Relaxed structures from a DFT study of the reaction CH2CH(CH3)2* → H* + CH2C(CH3)2(g) (β-hydride elimination; the group's β H atom goes to a surface Ge atom that is two bonds from its site) at the two atoms of one dimer (Ge-CH2CH(CH3)2 and Ge-H) on otherwise clean Ge(001)-2×1

They can include metastable forms and reference structures, such as a clean host or a free molecule. Learned potentials proposed many of the starting structures, and made any amorphous part.

A slab (C4Ge112H42), relaxed in r2SCAN+rVV10 with the first 64 atoms held:
158
Lattice="16.001 0 0 0 16.001 0 0 0 25" pbc="T T F"
H 2 0.829 6
H 6 0.829 6
H 10.001 0.829 6
H 14.001 0.829 6
H 2 3.171 6
H 6 3.171 6
H 10.001 3.171 6
H 14.001 3.171 6
H 2 4.829 6
H 6 4.829 6
H 10.001 4.829 6
H 14.001 4.829 6
H 2 7.171 6
H 6 7.171 6
H 10.001 7.171 6
H 14.001 7.171 6
H 2 8.83 6
H 6 8.83 6
H 10.001 8.83 6
H 14.001 8.83 6
H 2 11.172 6
H 6 11.172 6
H 10.001 11.172 6
H 14.001 11.172 6
H 2 12.83 6
H 6 12.83 6
H 10.001 12.83 6
H 14.001 12.83 6
H 2 15.172 6
H 6 15.172 6
H 10.001 15.172 6
H 14.001 15.172 6
Ge 2 2 7
Ge 6 2 7
Ge 10.001 2 7
Ge 14.001 2 7
Ge 2 6 7
Ge 6 6 7
Ge 10.001 6 7
Ge 14.001 6 7
Ge 2 10.001 7
Ge 6 10.001 7
Ge 10.001 10.001 7
Ge 14.001 10.001 7
Ge 2 14.001 7
Ge 6 14.001 7
Ge 10.001 14.001 7
Ge 14.001 14.001 7
Ge 0 2 8.414
Ge 4 2 8.414
Ge 8.001 2 8.414
Ge 12.001 2 8.414
Ge 0 6 8.414
Ge 4 6 8.414
Ge 8.001 6 8.414
Ge 12.001 6 8.414
Ge 0 10.001 8.414
Ge 4 10.001 8.414
Ge 8.001 10.001 8.414
Ge 12.001 10.001 8.414
Ge 0 14.001 8.414
Ge 4 14.001 8.414
Ge 8.001 14.001 8.414
Ge 12.001 14.001 8.414
Ge 4.015 0 9.827
Ge 7.94 0 9.825
Ge 12.011 0 9.827
Ge 15.937 0 9.824
Ge 4.058 3.999 9.82
Ge 7.987 3.997 9.82
Ge 12.063 3.998 9.823
Ge 15.983 4.001 9.826
Ge 4.012 8.001 9.825
Ge 7.951 8.001 9.821
Ge 12.023 8.001 9.821
Ge 15.936 8 9.826
Ge 4.059 12.002 9.822
Ge 7.987 12.003 9.822
Ge 12.058 12.001 9.826
Ge 15.981 12.001 9.825
Ge 1.968 0.002 11.144
Ge 2.03 4.004 11.144
Ge 10.028 3.999 11.139
Ge 1.967 8.001 11.147
Ge 9.982 8 11.142
Ge 2.027 12.003 11.141
Ge 10.024 11.996 11.147
Ge 9.967 -0.001 11.154
Ge 5.974 -0.001 11.332
Ge 13.971 0.001 11.331
Ge 6.028 3.991 11.318
Ge 14.027 4.007 11.335
Ge 5.98 8.001 11.316
Ge 13.973 8 11.339
Ge 6.029 12.005 11.322
Ge 14.025 11.994 11.335
Ge 2.002 2.004 12.531
Ge 10.007 2.004 12.536
Ge 2.005 6.001 12.539
Ge 10.052 5.992 12.506
Ge 2.001 10.006 12.53
Ge 10.04 10.001 12.519
Ge 2 14.002 12.532
Ge 10.005 13.996 12.541
Ge 6.003 2.001 12.793
Ge 14.003 2.003 12.791
Ge 5.992 5.996 12.765
Ge 13.987 5.999 12.806
Ge 5.991 10.001 12.776
Ge 13.984 10.001 12.807
Ge 6.002 13.998 12.793
Ge 14.002 14 12.789
Ge 8.108 6.042 14.043
Ge 0.091 1.874 14.128
Ge 8.091 1.866 14.133
Ge 3.914 2.13 14.127
Ge 11.918 2.132 14.134
Ge 3.922 5.87 14.133
Ge 11.886 5.914 14.125
Ge 0.086 6.129 14.128
Ge 0.085 9.87 14.124
Ge 8.102 9.965 14.073
Ge 3.909 10.13 14.121
Ge 11.883 10.087 14.128
Ge 3.913 13.871 14.128
Ge 11.92 13.873 14.136
Ge 0.087 14.127 14.127
Ge 8.089 14.142 14.137
Ge 3.013 0 14.913
Ge 11.017 0.002 14.916
Ge 0.992 4.004 14.918
Ge 9.041 3.967 14.924
Ge 3.018 7.999 14.915
Ge 0.986 11.997 14.913
Ge 9.045 12.046 14.935
Ge 11.32 8 15.302
Ge 8.823 7.994 15.362
Ge 0.624 0 15.738
Ge 8.627 0.005 15.745
Ge 3.387 3.999 15.746
Ge 11.42 4.022 15.733
Ge 0.63 8 15.739
Ge 3.38 11.999 15.739
Ge 11.425 11.982 15.734
H 6.101 7.571 16.045
H 6.373 9.999 16.592
H 11.797 7.998 16.768
C 7.96 7.787 17.129
C 6.426 7.866 17.056
H 4.854 9.361 17.22
C 5.941 9.29 17.304
H 8.292 6.803 17.474
H 6.072 5.861 17.819
H 8.364 8.53 17.822
H 4.686 6.945 17.975
C 5.777 6.891 18.034
H 6.218 9.616 18.311
H 6.07 7.12 19.062

A slab (C4Ge112H42), relaxed in r2SCAN+rVV10 with the first 64 atoms held:
158
Lattice="16.001 0 0 0 16.001 0 0 0 25" pbc="T T F"
H 2 0.829 6
H 6 0.829 6
H 10.001 0.829 6
H 14.001 0.829 6
H 2 3.171 6
H 6 3.171 6
H 10.001 3.171 6
H 14.001 3.171 6
H 2 4.829 6
H 6 4.829 6
H 10.001 4.829 6
H 14.001 4.829 6
H 2 7.171 6
H 6 7.171 6
H 10.001 7.171 6
H 14.001 7.171 6
H 2 8.83 6
H 6 8.83 6
H 10.001 8.83 6
H 14.001 8.83 6
H 2 11.172 6
H 6 11.172 6
H 10.001 11.172 6
H 14.001 11.172 6
H 2 12.83 6
H 6 12.83 6
H 10.001 12.83 6
H 14.001 12.83 6
H 2 15.172 6
H 6 15.172 6
H 10.001 15.172 6
H 14.001 15.172 6
Ge 2 2 7
Ge 6 2 7
Ge 10.001 2 7
Ge 14.001 2 7
Ge 2 6 7
Ge 6 6 7
Ge 10.001 6 7
Ge 14.001 6 7
Ge 2 10.001 7
Ge 6 10.001 7
Ge 10.001 10.001 7
Ge 14.001 10.001 7
Ge 2 14.001 7
Ge 6 14.001 7
Ge 10.001 14.001 7
Ge 14.001 14.001 7
Ge 0 2 8.414
Ge 4 2 8.414
Ge 8.001 2 8.414
Ge 12.001 2 8.414
Ge 0 6 8.414
Ge 4 6 8.414
Ge 8.001 6 8.414
Ge 12.001 6 8.414
Ge 0 10.001 8.414
Ge 4 10.001 8.414
Ge 8.001 10.001 8.414
Ge 12.001 10.001 8.414
Ge 0 14.001 8.414
Ge 4 14.001 8.414
Ge 8.001 14.001 8.414
Ge 12.001 14.001 8.414
Ge 4.065 0 9.824
Ge 7.989 0 9.826
Ge 12.063 0.001 9.824
Ge 15.987 0.001 9.827
Ge 4.018 4 9.826
Ge 7.939 3.999 9.825
Ge 12.009 3.996 9.82
Ge 15.94 3.998 9.819
Ge 4.067 8.001 9.827
Ge 7.98 8.001 9.823
Ge 12.049 8.001 9.82
Ge 15.99 8.001 9.825
Ge 4.019 11.999 9.827
Ge 7.939 12.001 9.825
Ge 12.012 12.004 9.819
Ge 15.943 12.002 9.821
Ge 2.034 0.001 11.145
Ge 1.969 3.999 11.14
Ge 9.971 4.005 11.145
Ge 2.034 8.002 11.147
Ge 10.021 8.001 11.144
Ge 1.971 11.999 11.144
Ge 9.974 11.996 11.143
Ge 10.035 0.003 11.151
Ge 6.031 -0.001 11.332
Ge 14.028 0.002 11.332
Ge 5.973 4.009 11.335
Ge 13.969 3.991 11.315
Ge 6.029 8.001 11.341
Ge 14.02 8.001 11.315
Ge 5.974 11.99 11.339
Ge 13.971 12.011 11.315
Ge 2 2.002 12.533
Ge 9.992 2.006 12.54
Ge 1.995 5.997 12.53
Ge 9.954 5.999 12.516
Ge 2.001 10.003 12.541
Ge 9.959 10.005 12.518
Ge 2 14 12.532
Ge 9.997 13.997 12.532
Ge 5.995 2.002 12.788
Ge 13.996 2.003 12.793
Ge 6.018 6.001 12.808
Ge 14.007 5.993 12.763
Ge 6.021 9.998 12.816
Ge 14.011 10.008 12.762
Ge 5.997 13.998 12.791
Ge 14.001 14.001 12.792
Ge 3.912 1.865 14.131
Ge 11.907 1.864 14.137
Ge 0.085 2.128 14.127
Ge 8.075 2.137 14.136
Ge 0.075 5.857 14.12
Ge 8.116 5.939 14.132
Ge 11.9 6.028 14.059
Ge 3.91 6.12 14.121
Ge 3.917 9.857 14.137
Ge 11.907 9.979 14.059
Ge 0.076 10.137 14.125
Ge 8.125 10.085 14.138
Ge 0.088 13.869 14.128
Ge 8.085 13.88 14.127
Ge 3.909 14.12 14.129
Ge 11.913 14.149 14.128
Ge 0.986 -0.001 14.914
Ge 8.979 0.008 14.919
Ge 3.01 3.994 14.916
Ge 10.948 3.959 14.935
Ge 0.953 7.995 14.889
Ge 3.014 11.987 14.919
Ge 10.962 12.054 14.925
Ge 11.175 8.004 15.317
Ge 8.679 8.01 15.35
Ge 11.371 0.002 15.747
Ge 0.615 3.996 15.743
Ge 8.568 4.028 15.73
Ge 3.326 7.982 15.725
Ge 0.618 11.999 15.745
Ge 8.589 11.998 15.729
Ge 3.376 15.994 15.742
H 6.347 9.852 16.478
H 11.78 8.002 16.734
H 6.126 7.391 16.785
C 8.171 7.867 17.259
C 6.672 7.974 17.543
C 6.196 9.42 17.472
H 8.554 6.888 17.567
H 5.133 9.495 17.708
H 8.726 8.625 17.821
H 6.749 10.039 18.185
C 6.345 7.372 18.908
H 6.648 6.325 18.962
H 5.273 7.428 19.11
H 6.867 7.916 19.7

A slab (C4Ge112H42), relaxed in r2SCAN+rVV10 with the first 64 atoms held:
158
Lattice="16.001 0 0 0 16.001 0 0 0 27.5" pbc="T T F"
H 2 0.829 6
H 6 0.829 6
H 10.001 0.829 6
H 14.001 0.829 6
H 2 3.171 6
H 6 3.171 6
H 10.001 3.171 6
H 14.001 3.171 6
H 2 4.829 6
H 6 4.829 6
H 10.001 4.829 6
H 14.001 4.829 6
H 2 7.171 6
H 6 7.171 6
H 10.001 7.171 6
H 14.001 7.171 6
H 2 8.83 6
H 6 8.83 6
H 10.001 8.83 6
H 14.001 8.83 6
H 2 11.172 6
H 6 11.172 6
H 10.001 11.172 6
H 14.001 11.172 6
H 2 12.83 6
H 6 12.83 6
H 10.001 12.83 6
H 14.001 12.83 6
H 2 15.172 6
H 6 15.172 6
H 10.001 15.172 6
H 14.001 15.172 6
Ge 2 2 7
Ge 6 2 7
Ge 10.001 2 7
Ge 14.001 2 7
Ge 2 6 7
Ge 6 6 7
Ge 10.001 6 7
Ge 14.001 6 7
Ge 2 10.001 7
Ge 6 10.001 7
Ge 10.001 10.001 7
Ge 14.001 10.001 7
Ge 2 14.001 7
Ge 6 14.001 7
Ge 10.001 14.001 7
Ge 14.001 14.001 7
Ge 0 2 8.414
Ge 4 2 8.414
Ge 8.001 2 8.414
Ge 12.001 2 8.414
Ge 0 6 8.414
Ge 4 6 8.414
Ge 8.001 6 8.414
Ge 12.001 6 8.414
Ge 0 10.001 8.414
Ge 4 10.001 8.414
Ge 8.001 10.001 8.414
Ge 12.001 10.001 8.414
Ge 0 14.001 8.414
Ge 4 14.001 8.414
Ge 8.001 14.001 8.414
Ge 12.001 14.001 8.414
Ge 4.015 0 9.826
Ge 7.938 0 9.824
Ge 12.011 0 9.827
Ge 15.936 0 9.824
Ge 4.059 3.999 9.82
Ge 7.988 3.997 9.82
Ge 12.064 3.998 9.823
Ge 15.984 4.001 9.827
Ge 4.012 8.001 9.825
Ge 7.95 8.001 9.82
Ge 12.023 8.001 9.821
Ge 15.936 8 9.826
Ge 4.059 12.002 9.822
Ge 7.988 12.004 9.821
Ge 12.059 12.001 9.826
Ge 15.981 12.002 9.825
Ge 1.967 0.003 11.143
Ge 2.031 4.003 11.144
Ge 10.029 3.999 11.139
Ge 1.967 8.002 11.147
Ge 9.981 8 11.14
Ge 2.028 12.005 11.141
Ge 10.025 11.996 11.147
Ge 9.965 15.999 11.153
Ge 5.973 -0.001 11.332
Ge 13.97 0.001 11.331
Ge 6.029 3.991 11.318
Ge 14.028 4.007 11.335
Ge 5.98 8.001 11.316
Ge 13.973 8 11.339
Ge 6.03 12.005 11.322
Ge 14.026 11.993 11.335
Ge 2.002 2.004 12.532
Ge 10.009 2.003 12.536
Ge 2.004 6.001 12.539
Ge 10.053 5.993 12.505
Ge 1.999 10.007 12.529
Ge 10.043 10 12.518
Ge 2.001 14.004 12.533
Ge 10.007 13.996 12.542
Ge 6.003 2.001 12.793
Ge 14.005 2.003 12.792
Ge 5.993 5.996 12.765
Ge 13.988 6 12.807
Ge 5.992 10.001 12.776
Ge 13.984 10 12.807
Ge 6.003 13.999 12.793
Ge 14.003 14 12.789
Ge 8.109 6.042 14.042
Ge 0.092 1.873 14.13
Ge 8.091 1.864 14.133
Ge 3.914 2.129 14.128
Ge 11.921 2.132 14.134
Ge 3.922 5.868 14.132
Ge 11.886 5.915 14.126
Ge 0.086 6.129 14.13
Ge 0.085 9.869 14.125
Ge 8.104 9.966 14.072
Ge 3.91 10.13 14.121
Ge 11.884 10.087 14.128
Ge 3.915 13.87 14.128
Ge 11.923 13.873 14.137
Ge 0.088 14.129 14.127
Ge 8.088 14.144 14.139
Ge 11.02 0.002 14.92
Ge 0.989 4.003 14.921
Ge 9.042 3.966 14.92
Ge 3.022 7.998 14.915
Ge 0.984 11.997 14.912
Ge 9.046 12.048 14.933
Ge 3.014 15.999 14.913
Ge 11.32 8.001 15.303
Ge 8.823 7.994 15.362
Ge 0.625 -0.001 15.74
Ge 8.628 0.006 15.748
Ge 3.386 3.998 15.746
Ge 11.419 4.022 15.733
Ge 0.632 8 15.741
Ge 3.378 11.998 15.738
Ge 11.424 11.982 15.735
H 6.097 7.569 16.059
H 6.388 10.004 16.571
H 11.797 7.998 16.769
C 7.961 7.791 17.131
C 6.428 7.877 17.064
H 4.866 9.385 17.212
C 5.954 9.308 17.294
H 8.289 6.805 17.474
H 8.373 8.53 17.823
H 6.065 5.888 17.861
H 4.687 6.983 18.006
C 5.777 6.923 18.061
H 6.236 9.646 18.295
H 6.076 7.167 19.084

A slab (Ge112H34), relaxed in r2SCAN+rVV10 with the first 64 atoms held:
146
Lattice="16.001 0 0 0 16.001 0 0 0 27.5" pbc="T T F"
H 2 0.829 6
H 6 0.829 6
H 10.001 0.829 6
H 14.001 0.829 6
H 2 3.171 6
H 6 3.171 6
H 10.001 3.171 6
H 14.001 3.171 6
H 2 4.829 6
H 6 4.829 6
H 10.001 4.829 6
H 14.001 4.829 6
H 2 7.171 6
H 6 7.171 6
H 10.001 7.171 6
H 14.001 7.171 6
H 2 8.83 6
H 6 8.83 6
H 10.001 8.83 6
H 14.001 8.83 6
H 2 11.172 6
H 6 11.172 6
H 10.001 11.172 6
H 14.001 11.172 6
H 2 12.83 6
H 6 12.83 6
H 10.001 12.83 6
H 14.001 12.83 6
H 2 15.172 6
H 6 15.172 6
H 10.001 15.172 6
H 14.001 15.172 6
Ge 2 2 7
Ge 6 2 7
Ge 10.001 2 7
Ge 14.001 2 7
Ge 2 6 7
Ge 6 6 7
Ge 10.001 6 7
Ge 14.001 6 7
Ge 2 10.001 7
Ge 6 10.001 7
Ge 10.001 10.001 7
Ge 14.001 10.001 7
Ge 2 14.001 7
Ge 6 14.001 7
Ge 10.001 14.001 7
Ge 14.001 14.001 7
Ge 0 2 8.414
Ge 4 2 8.414
Ge 8.001 2 8.414
Ge 12.001 2 8.414
Ge 0 6 8.414
Ge 4 6 8.414
Ge 8.001 6 8.414
Ge 12.001 6 8.414
Ge 0 10.001 8.414
Ge 4 10.001 8.414
Ge 8.001 10.001 8.414
Ge 12.001 10.001 8.414
Ge 0 14.001 8.414
Ge 4 14.001 8.414
Ge 8.001 14.001 8.414
Ge 12.001 14.001 8.414
Ge 4.02 0.001 9.831
Ge 7.946 0 9.831
Ge 15.937 0.001 9.823
Ge 4.055 3.997 9.819
Ge 7.983 4 9.824
Ge 12.05 4.006 9.834
Ge 15.98 4 9.825
Ge 4.015 8 9.822
Ge 7.96 8 9.823
Ge 12.038 8.001 9.814
Ge 15.941 8 9.824
Ge 4.05 12.004 9.815
Ge 7.98 12.002 9.818
Ge 12.057 11.997 9.826
Ge 15.982 12.003 9.821
Ge 12.011 15.997 9.829
Ge 1.967 0.003 11.144
Ge 2.028 3.998 11.142
Ge 1.972 7.999 11.146
Ge 10.003 7.979 11.134
Ge 2.025 12.005 11.142
Ge 10.014 12.001 11.145
Ge 9.974 0.005 11.164
Ge 10.009 3.988 11.165
Ge 5.981 0.016 11.341
Ge 13.971 0.007 11.33
Ge 6.02 3.977 11.318
Ge 14.026 3.999 11.331
Ge 5.986 7.992 11.312
Ge 13.981 7.994 11.337
Ge 6.017 12.022 11.309
Ge 14.029 12.003 11.329
Ge 1.999 2.002 12.538
Ge 2 5.998 12.534
Ge 10.064 6.009 12.542
Ge 2.003 10.004 12.527
Ge 10.082 9.98 12.503
Ge 2 14.003 12.532
Ge 10.013 13.991 12.55
Ge 9.978 1.991 12.557
Ge 5.955 10.011 12.739
Ge 6.031 2.006 12.826
Ge 13.98 2.001 12.796
Ge 5.978 5.989 12.758
Ge 13.988 5.99 12.798
Ge 14.01 10.007 12.786
Ge 5.995 14.007 12.79
Ge 14.004 14.006 12.787
Ge 8.059 10.056 14.039
Ge 0.076 1.871 14.123
Ge 3.92 2.136 14.127
Ge 11.901 2.175 14.141
Ge 11.913 5.844 14.148
Ge 3.913 5.86 14.13
Ge 8.074 5.874 14.066
Ge 0.083 6.124 14.12
Ge 0.094 9.873 14.121
Ge 3.906 10.138 14.131
Ge 11.927 10.118 14.119
Ge 3.909 13.88 14.128
Ge 11.927 13.898 14.142
Ge 0.086 14.133 14.128
Ge 8.076 14.182 14.141
Ge 8.134 1.951 14.151
Ge 3.011 0.012 14.913
Ge 11.008 0.035 14.902
Ge 0.981 3.996 14.915
Ge 3.022 7.996 14.906
Ge 8.939 7.974 14.89
Ge 0.987 12.004 14.913
Ge 9.089 12.104 14.918
Ge 11.42 7.994 15.246
Ge 8.882 3.955 15.387
Ge 0.621 0.004 15.739
Ge 8.63 0.045 15.725
Ge 3.374 3.995 15.748
Ge 0.632 7.997 15.729
Ge 3.38 12.011 15.746
Ge 11.459 11.995 15.739
Ge 11.421 4.011 15.813
H 8.111 4.043 16.723
H 11.62 8.023 16.774

A slab (Ge112H36), relaxed in r2SCAN+rVV10 with the first 64 atoms held:
148
Lattice="16.001 0 0 0 16.001 0 0 0 27.5" pbc="T T F"
H 2 0.829 6
H 6 0.829 6
H 10.001 0.829 6
H 14.001 0.829 6
H 2 3.171 6
H 6 3.171 6
H 10.001 3.171 6
H 14.001 3.171 6
H 2 4.829 6
H 6 4.829 6
H 10.001 4.829 6
H 14.001 4.829 6
H 2 7.171 6
H 6 7.171 6
H 10.001 7.171 6
H 14.001 7.171 6
H 2 8.83 6
H 6 8.83 6
H 10.001 8.83 6
H 14.001 8.83 6
H 2 11.172 6
H 6 11.172 6
H 10.001 11.172 6
H 14.001 11.172 6
H 2 12.83 6
H 6 12.83 6
H 10.001 12.83 6
H 14.001 12.83 6
H 2 15.172 6
H 6 15.172 6
H 10.001 15.172 6
H 14.001 15.172 6
Ge 2 2 7
Ge 6 2 7
Ge 10.001 2 7
Ge 14.001 2 7
Ge 2 6 7
Ge 6 6 7
Ge 10.001 6 7
Ge 14.001 6 7
Ge 2 10.001 7
Ge 6 10.001 7
Ge 10.001 10.001 7
Ge 14.001 10.001 7
Ge 2 14.001 7
Ge 6 14.001 7
Ge 10.001 14.001 7
Ge 14.001 14.001 7
Ge 0 2 8.414
Ge 4 2 8.414
Ge 8.001 2 8.414
Ge 12.001 2 8.414
Ge 0 6 8.414
Ge 4 6 8.414
Ge 8.001 6 8.414
Ge 12.001 6 8.414
Ge 0 10.001 8.414
Ge 4 10.001 8.414
Ge 8.001 10.001 8.414
Ge 12.001 10.001 8.414
Ge 0 14.001 8.414
Ge 4 14.001 8.414
Ge 8.001 14.001 8.414
Ge 12.001 14.001 8.414
Ge 4.02 0 9.828
Ge 7.943 -0.001 9.825
Ge 15.943 -0.001 9.821
Ge 4.061 3.999 9.824
Ge 7.98 3.998 9.819
Ge 12.048 4 9.823
Ge 15.985 4.001 9.827
Ge 4.016 8 9.827
Ge 7.953 8 9.822
Ge 12.021 8.002 9.82
Ge 15.941 8.001 9.824
Ge 4.059 12.002 9.821
Ge 7.987 12.005 9.821
Ge 12.06 12.002 9.825
Ge 15.983 12.001 9.828
Ge 12.015 15.997 9.822
Ge 1.971 0.001 11.144
Ge 9.976 0.003 11.148
Ge 2.031 4 11.147
Ge 10.016 4.003 11.142
Ge 1.97 8 11.147
Ge 9.985 7.997 11.144
Ge 2.03 12.002 11.144
Ge 10.026 12 11.145
Ge 5.979 0.007 11.337
Ge 6.027 3.992 11.328
Ge 14.018 4.006 11.323
Ge 5.984 7.993 11.322
Ge 13.975 8.007 11.329
Ge 6.028 12.008 11.321
Ge 14.024 11.993 11.337
Ge 13.975 15.994 11.322
Ge 2 2 12.536
Ge 9.965 1.999 12.514
Ge 1.999 6 12.539
Ge 10.001 5.999 12.507
Ge 2 10.002 12.534
Ge 10.038 10.005 12.512
Ge 2.002 14.002 12.534
Ge 10.007 14.001 12.541
Ge 6.018 2.001 12.809
Ge 14.016 1.998 12.772
Ge 6 5.997 12.784
Ge 14.002 6.002 12.785
Ge 5.986 10.002 12.769
Ge 13.985 9.999 12.808
Ge 5.999 14.001 12.792
Ge 14.006 14 12.791
Ge 0.088 1.868 14.133
Ge 8.125 1.91 14.123
Ge 11.905 2.023 14.065
Ge 3.917 2.131 14.128
Ge 3.917 5.866 14.131
Ge 8.119 5.994 14.064
Ge 11.883 6.003 14.065
Ge 0.084 6.129 14.132
Ge 0.084 9.867 14.128
Ge 8.096 9.975 14.062
Ge 3.913 10.131 14.13
Ge 11.878 10.09 14.122
Ge 3.913 13.873 14.13
Ge 11.924 13.855 14.141
Ge 0.09 14.127 14.131
Ge 8.084 14.145 14.14
Ge 3.015 0.003 14.917
Ge 0.983 3.999 14.92
Ge 3.018 7.997 14.912
Ge 0.986 11.995 14.915
Ge 9.043 12.047 14.933
Ge 10.96 15.951 14.934
Ge 8.719 3.974 15.316
Ge 11.213 4.009 15.329
Ge 8.788 7.99 15.325
Ge 11.281 8.025 15.311
Ge 8.58 0.027 15.739
Ge 3.375 3.996 15.745
Ge 0.63 8.001 15.743
Ge 3.378 12.002 15.744
Ge 11.425 11.972 15.741
Ge 0.622 15.996 15.746
H 8.22 4.013 16.771
H 11.78 3.987 16.758
H 8.228 8.014 16.757
H 11.778 7.987 16.767

A slab (Ge112H34), relaxed in r2SCAN+rVV10 with the first 64 atoms held:
146
Lattice="16.001 0 0 0 16.001 0 0 0 27.5" pbc="T T F"
H 2 0.829 6
H 6 0.829 6
H 10.001 0.829 6
H 14.001 0.829 6
H 2 3.171 6
H 6 3.171 6
H 10.001 3.171 6
H 14.001 3.171 6
H 2 4.829 6
H 6 4.829 6
H 10.001 4.829 6
H 14.001 4.829 6
H 2 7.171 6
H 6 7.171 6
H 10.001 7.171 6
H 14.001 7.171 6
H 2 8.83 6
H 6 8.83 6
H 10.001 8.83 6
H 14.001 8.83 6
H 2 11.172 6
H 6 11.172 6
H 10.001 11.172 6
H 14.001 11.172 6
H 2 12.83 6
H 6 12.83 6
H 10.001 12.83 6
H 14.001 12.83 6
H 2 15.172 6
H 6 15.172 6
H 10.001 15.172 6
H 14.001 15.172 6
Ge 2 2 7
Ge 6 2 7
Ge 10.001 2 7
Ge 14.001 2 7
Ge 2 6 7
Ge 6 6 7
Ge 10.001 6 7
Ge 14.001 6 7
Ge 2 10.001 7
Ge 6 10.001 7
Ge 10.001 10.001 7
Ge 14.001 10.001 7
Ge 2 14.001 7
Ge 6 14.001 7
Ge 10.001 14.001 7
Ge 14.001 14.001 7
Ge 0 2 8.414
Ge 4 2 8.414
Ge 8.001 2 8.414
Ge 12.001 2 8.414
Ge 0 6 8.414
Ge 4 6 8.414
Ge 8.001 6 8.414
Ge 12.001 6 8.414
Ge 0 10.001 8.414
Ge 4 10.001 8.414
Ge 8.001 10.001 8.414
Ge 12.001 10.001 8.414
Ge 0 14.001 8.414
Ge 4 14.001 8.414
Ge 8.001 14.001 8.414
Ge 12.001 14.001 8.414
Ge 7.944 0.004 9.827
Ge 12.02 -0.001 9.818
Ge 4.06 4.001 9.824
Ge 7.964 4 9.814
Ge 12.041 4.001 9.823
Ge 15.986 4.001 9.822
Ge 4.021 8.001 9.825
Ge 7.951 7.994 9.834
Ge 12.018 8.001 9.824
Ge 15.946 8.004 9.819
Ge 4.064 12 9.823
Ge 7.989 12.005 9.829
Ge 12.055 12.001 9.831
Ge 15.981 12 9.831
Ge 4.019 15.999 9.822
Ge 15.951 15.998 9.815
Ge 2.028 4.003 11.146
Ge 9.999 4.02 11.134
Ge 1.972 8.004 11.142
Ge 2.032 11.998 11.143
Ge 1.975 15.998 11.142
Ge 9.987 15.999 11.146
Ge 9.993 8.012 11.164
Ge 10.026 11.993 11.163
Ge 6.021 4.007 11.337
Ge 14.015 4.009 11.312
Ge 5.975 8.002 11.331
Ge 13.981 8.024 11.318
Ge 6.03 11.994 11.33
Ge 14.02 11.984 11.341
Ge 5.972 15.998 11.329
Ge 13.983 15.979 11.309
Ge 1.997 1.998 12.527
Ge 9.919 2.02 12.504
Ge 2 6.005 12.534
Ge 9.936 5.992 12.54
Ge 2.001 10.001 12.537
Ge 2 14 12.532
Ge 9.987 14.008 12.55
Ge 10.022 10.009 12.556
Ge 14.046 1.99 12.739
Ge 5.991 1.993 12.786
Ge 6.013 6.011 12.798
Ge 14.023 6.012 12.759
Ge 6.021 9.999 12.796
Ge 13.97 9.995 12.825
Ge 5.997 13.996 12.787
Ge 14.005 13.994 12.79
Ge 11.943 1.946 14.041
Ge 0.094 1.862 14.131
Ge 8.073 1.883 14.12
Ge 3.906 2.127 14.122
Ge 3.918 5.876 14.121
Ge 0.086 6.14 14.129
Ge 11.925 6.128 14.065
Ge 8.088 6.158 14.148
Ge 8.101 9.827 14.141
Ge 0.08 9.864 14.126
Ge 3.923 10.128 14.123
Ge 11.924 13.821 14.139
Ge 3.913 13.868 14.128
Ge 0.09 14.121 14.128
Ge 8.074 14.104 14.143
Ge 11.867 10.05 14.15
Ge 0.978 4.004 14.906
Ge 11.06 4.028 14.89
Ge 3.019 8.003 14.915
Ge 0.988 11.988 14.914
Ge 8.992 11.967 14.903
Ge 10.911 15.9 14.917
Ge 3.013 15.997 14.913
Ge 8.58 4.008 15.247
Ge 11.119 8.047 15.386
Ge 8.541 0.007 15.74
Ge 3.368 4.003 15.731
Ge 0.626 8.005 15.747
Ge 3.379 11.995 15.739
Ge 11.371 11.956 15.723
Ge 0.619 15.99 15.745
Ge 8.581 7.992 15.815
H 11.891 7.958 16.722
H 8.377 3.979 16.774
